{"formula": "Zr3Sn3N8", "sg": "#146", "xc": "LDA", "remark": "doubtful", "hole effective mass m_h* harmonically averaged over directions [m_0]": 2.908}